Simulation summary

DD-r2SCAN gives a substitutional In dopant paired with C at an interstitial site in Si (net spin 1 μB at charge 0 and 0 μB at charge -1) (remark: such values missed their lab check) a relaxation energy in charge state 0, from the equilibrium geometry of charge state -1 of 0.10 eV, a Huang–Rhys S of the final charge state 0 after a vertical transition at the geometry of charge state -1 of 3.2, an effective phonon energy ħΩ in charge state 0, along the 0/-1 configuration coordinate of 30 meV, a relaxation energy in charge state -1, from the equilibrium geometry of charge state 0 of 0.10 eV, a Huang–Rhys S of the final charge state -1 after a vertical transition at the geometry of charge state 0 of 3.2 and an effective phonon energy ħΩ in charge state -1, along the 0/-1 configuration coordinate of 31 meV.
DD-PBE0 on HSE06 geometries gives Be on C's site next to interstitial H in C [Fd-3m] (charge 0, spin 1/2, about Cs symmetry, nucleus: Be with 1 H at 1.25 Å and 4 C at 1.58 to 1.87 Å, part of the defect, 1.8 Å from the atom with the most spin) (remark: probably depends on the cell's size) an isotropic hyperfine coupling constant for ⁹Be of -0.37 MHz, an axial hyperfine constant (A∥ − a_iso)/2 of the ⁹Be nucleus of -2.64 MHz, a ⁹Be quadrupole coupling constant of -2.47 MHz and an atomic spin population (Voronoi partitioning) of 0.072 electrons.
r2SCAN+rVV10 gives the band of the bend of CH bonded to two C and Ru (mixed with the Si-O stretch of OH bonded to Ru and Si; the 5th highest in wavenumber of 5 such; 6 modes per cell) at the reacting site before the step O-Ru(C5H5)* + H2O + H2O → O-Ru(OH)* + CpH + H2O (earlier: RuCp2 binds at O-H and loses Cp as CpH) on SiO2(101) (α-cristobalite, 4.9 single silanols/nm²) (1.6 nm² cell) (remark: such values missed their lab check in r2SCAN+rVV10) a harmonic wavenumber of the lowest mode in the band of 818 1/cm and a highest harmonic frequency in the band of 903 1/cm.
PBE0-D3(BJ)//ωB97X-D3(BJ) predicts that gaseous Y(OH)(OiPr)2 (name: hydroxodiisopropoxoyttrium) (remark: not checked against measurements) has a vertical ionization potential of 8.71 eV, an IP_ad of 8.34 eV, a vertical electron affinity (VEA) of 0.31 eV, an electron affinity E(optimized neutral) − E(optimized anion) of 0.51 eV and a negative-ion vertical detachment energy of 0.71 eV.